First-principles data

We ran ωB97M-V//ωB97X-D3(BJ) on the gas-phase dissociative electron attachment e⁻ + ZnCl(NC4H8) → Zn(NC4H8) + Cl⁻ (ligand: pyrrolidino) (remark: not checked against measurements) and found that its thermodynamic threshold energy at 0 K is 1.03 eV. When boron interstitial in amorphous Ta4N5 (largest interstitial voids as initial sites, relaxed, arithmetic mean over sites) is calculated with RPBE on r²SCAN geometries (remark: the same calculation in r2SCAN missed its lab check; a learned potential made the glass; the glass settled further at some sites; single hops understate the barrier to diffusion), the energy barrier of the most facile single hop is 1.26 eV and the E_sol at the saddle point of the easiest hop, referenced to bulk B is 1.66 eV. When N at a (10-12)[1-210] STGB in hcp Ru (interstitial dopant, areal concentration 5.84×10¹⁸ m⁻²) is calculated with LAK + Landauer transport (remark: the same calculation in r2SCAN missed its lab check on pure metals' clean boundaries; may not be converged), the impurity-induced excess boundary resistance (resistance × area) is 0.067 fΩ m², the RA product is 0.617 fΩ m², the average electron reflection coefficient is 51.9 % and the Landauer conductance per unit area is 0.8410 ×10¹⁵ S/m². When gaseous P(tBu)Cl2 (name: (tert-butyl)dichlorophosphine) is calculated with ωB97X-D3(BJ), the vibrational zero-point energy is 3.449 eV. When the reaction HfCpCl3 → Hf(C5H5)Cl2* + Cl* (HfCpCl3 = trichloro(cyclopentadienyl)hafnium) on amorphous MoO3 with 4.1 OH/nm² (model of the native oxide on Mo) (1.46 nm² surface unit cell) is calculated with optB88-vdW//r²SCAN+rVV10 (remark: not checked against measurements; one patch of a glass that a learned potential made), the ΔE_rxn (separated reactants → adsorbed products) is -1.11 eV. When the gas-phase dissociative ionization e⁻ + SiCl2(NMe2) → SiCl(NMe2) + Cl⁺ + 2 e⁻ is calculated with PBE0-D3(BJ)//ωB97X-D3(BJ) (remark: not checked against measurements), the thermodynamic threshold energy at 0 K is 15.80 eV. We ran r²SCAN+rVV10 on adsorbed HF on unpassivated Si(100) with a p(2×2) buckled-dimer reconstruction (coverage 0.85 per nm², reacted: split into F (on Si) and H (on Si), 1 F-H bond opened) (remark: this method missed its lab check; other products may be lower) and found that its energy of reactive adsorption from the gas phase, negative for exothermic adsorption is -3.12 eV. We ran LAK on r²SCAN geometries on the 18 Ga atoms in a-InGaZnO (In:Ga:Zn = 1:1:2) (melt-quench model no. 6, without defects) (remark: such values missed their lab check; a learned potential made the glass) and found that its mean absolute C_Q(⁷¹Ga) (all sites) is 16.1 MHz and its mean absolute ⁷¹Ga C_Q of the 16 GaO4 sites is 16.7 MHz. When the (0001) intrinsic stacking fault with ...ABABCBCB... stacking in indium nitride (InN) (No. 186) (10×10²⁰ e⁻/cm³ in the conduction band) is calculated with PBEsol on r²SCAN geometries (remark: not checked against measurements), the fault energy per unit area is 28.5 mJ/m². When HfCl4 adsorbed on a full inhibitor layer of acetylacetone (enol) (bound by Hacac → C5H7O2* + ½ H2; 2.7 per nm²) on clean Co(0001) surface (1.47 nm² supercell, gas pressure 10 Pa) is calculated with transition-state theory on optB88-vdW//r²SCAN+rVV10 (remark: not checked against measurements; with estimated vibrations), the lg θeq for molecular adsorption at 250 °C, with no reactions considered is -8.6. We ran RPBE//rev-vdW-DF2 on a SiI3OH surface species on tetragonal MoSi2(110) with Mo and Si in the outermost layer (remark: the same calculation in rev-vdW-DF2 missed its lab check) and found that its adsorption energy E_ads (negative = bound) is -1.32 eV and its formation energy (gas-phase reference states: H2O, SiH4, HI, H2) is -3.74 eV. When a Mo atom (in C8H25MoN4; bonded to 4 N, and to O of the surface) of reacted Mo(NMe2)4 (turned into C8H25MoN4 (with H from the slab, on O)) on OH-terminated amorphous Al2O3 (7.2 OH nm⁻²) (coverage 0.90 × 10¹⁴ cm⁻²) is calculated with PBEsol ΔSCF on r²SCAN+rVV10 geometries (remark: its lab check passed, but had no case like this; one small patch, and a learned potential made the glass; the surface is metastable, as it has a lower form; its calibration, in a metal, may not carry over; other products may be lower; less sure for a transition metal in a compound), the Mo 3d5/2 BE (vs. E_vac of the adsorbate-free surface, one-point calibration to experiment) is 234.24 eV. When an O atom (bonded to 2 In and 2 Zn; 3.83 Å from the defect) at interstitial H (charge -1; as a hydroxyl; nearest metals Zn at 2.4 Å, Zn at 2.4 Å, In at 2.5 Å, Ga at 2.6 Å and In at 2.6 Å) in amorphous InGaZnO4 (cooled at 270 K/ps) is calculated with DFT (r2SCAN) (remark: such values missed their lab check; a learned potential made the glass; metals trap two of the electrons, and in HSE06 such forms are almost never as stable as charge +1), the ¹⁷O NMR quadrupolar coupling parameter C_Q is 2.83 MHz and the quadrupole asymmetry parameter η is 0.35. When the reaction Ti(N(CH3)2)2(NH)Cl2* → Ti(N(CH3)2)2Cl2* + NH* on N/Ti-terminated TiN(100) is calculated with harmonic transition-state theory on rev-vdW-DF2 (remark: this method missed its lab check on barriers), the log10 k_fwd (s⁻¹) at 200 °C is -9.9, the log10 k_fwd (s⁻¹) at 300 °C is -5.9, the log10 k_fwd (s⁻¹) at 400 °C is -3.1 and the log10 kb (s⁻¹ per site, unit coverages) at 300 °C is 2.6. We ran DFT (r2SCAN) on an In atom (bonded to 6 O; 3.93 Å from the defect) at an O vacancy holding one H (charge +1; as H on metal; the missing O was bonded to 3 In; nearest metals In at 2.1 Å, In at 2.3 Å, In at 2.5 Å, In at 3.1 Å and In at 3.2 Å) in amorphous In-Zn-O with In:Zn = 5:1 (remark: not checked against measurements; a learned potential made the glass; without the cell's charged background, about 0.2 eV higher per unit of positive charge; with the core hole its sign may differ) and found that its In 1s XPS binding energy shift (initial-state approximation) referenced to the mean of all In sites in the defect-free film is -0.34 eV and its initial-state In 1s core-level binding energy shift relative to the same atom in the defect-free structure is 0.02 eV. When an O atom (bonded to 1 In and 2 Ga; 3.80 Å from the defect) at interstitial H (charge +1; as a hydroxyl; nearest metals Zn at 2.4 Å, Zn at 2.6 Å, In at 2.7 Å, In at 2.7 Å and In at 2.8 Å) in amorphous In-Ga-Zn oxide (In:Ga:Zn = 2:2:1) is calculated with HSE06 on r²SCAN geometries (remark: such values missed their lab check; a learned potential made the glass), the ¹⁷O NMR quadrupolar coupling parameter C_Q is 5.44 MHz.